First-principles data

Task: estimate the HSE06 ΔSCF on r2SCAN+rVV10 geometries result for a C atom (in a molecule with no bond to the surface; bonded to 3 H and S) of intact adsorbed MeSO3H on (101) surface of α-cristobalite SiO₂ bearing 2.4 trimethylsiloxy and 2.4 OH groups per square nanometer (coverage 0.61 per nm²) (remark: its lab check passed, but had no case like this; one of several forms of this termination).
Answer: C 1s core-level binding energy (CLBE, from the surface's pre-adsorption vacuum level, aligned to one measured peak) 290.97 eV

Task: estimate the HSE06 ΔSCF on r2SCAN+rVV10 geometries result for a C atom (bonded to 3 H and F) of intact adsorbed CH3F on OH-terminated m-HfO₂(1̄11) (terminal OH: 2.3 nm⁻², bridging OH: 2.3 nm⁻²) (coverage 0.76 per nm²) (remark: its lab check passed, but had no case like this; less sure, as electrons probably drifted into a level that the hole pulls down).
Answer: C 1s core-level binding energy (CLBE, from the surface's pre-adsorption vacuum level, aligned to one measured peak) 292.62 eV

Q: What does HSE06 ΔSCF on r2SCAN+rVV10 geometries give for a C atom (in a molecule with no bond to the surface; bonded to N and 3 C; one of 2 alike) of intact adsorbed W(NtBu)2(NMe2)2 on hydroxylated α-Al2O3(0001), with 15.3 bridging OH per nm² (coverage 0.73 per nm²) (remark: its lab check passed, but had no case like this)?
A: The C 1s core-level binding energy (CLBE, from the surface's pre-adsorption vacuum level, aligned to one measured peak) is 290.44 eV.

Task: estimate the r2SCAN ΔSCF on r2SCAN+rVV10 geometries result for a C atom (in CH3AlCl; bonded to 3 H and Al) of the adsorbed product of the step O-H* + AlMe2Cl → O-AlMeCl* + CH4 on ZrO₂(1̄11) (monoclinic, hydroxylated, bridging OH at 4.5 nm⁻²) (coverage 0.75 per nm²) (remark: its lab check passed, but had no case like this; the product may have lower forms).
Answer: C 1s core-level binding energy (CLBE, from the surface's pre-adsorption vacuum level, aligned to one measured peak) 288.20 eV

Task: estimate the PBEsol ΔSCF on r2SCAN+rVV10 geometries result for a C atom (in C4H10Al; bonded to 2 H, C and Al; one of 2 alike) of reacted AlEt3 (split into C4H10AlF (with F from the slab, on F) and C2H5 (on Si)) on β-Si3N4(0001) with 6.0 F and 6.0 NH per nm² (coverage 0.67 per nm²) (remark: its lab check passed, but had no case like this; other products may be lower).
Answer: C 1s core-level binding energy (CLBE, from the surface's pre-adsorption vacuum level, aligned to one measured peak) 288.68 eV

Task: estimate the RPBE ΔSCF on r2SCAN+rVV10 geometries result for a C atom (bonded to 3 H and C; 2.6 Å above the adsorbate-free surface's top heavy atom; one of 2 alike) of intact adsorbed SiH2(NEt2)2 on O(2×2)/Ru(0001) surface with hcp-site O at 1/4 ML coverage (coverage 0.57 per nm²) (remark: its lab check passed, but had no case like this; partly dissociated, with a bond stretched by over 18%; at best metastable, as a reacted form is lower; a bond of the surface opens).
Answer: binding energy of the C 1s photoemission line (zero at the Fermi level, calibrated using one measured line) 284.50 eV